DFT results

1. WAs2 (space group Cmc21), (010) surface, 5.9 Å film: PBEsol E_vac − EF 4.94 eV
2. tetragonal Cu8Se (100) (space group I4/mmm, #139), 3.9 Å slab: LDA (remark: doubtful: the cells may differ in a second way, such as a distortion that only some of them made, so their differences needn't come from the stated change) E_vac − EF 4.10 eV
3. monoclinic Co4Rh2Ir (100) (space group C2/m, #12), 4.2 Å slab: HSE06 E_vac − EF 4.39 eV
4. tetragonal CuIr2Ta (100) (space group I4/mmm, #139), 7.9 Å slab: r²SCAN+SOC E_vac − EF 4.79 eV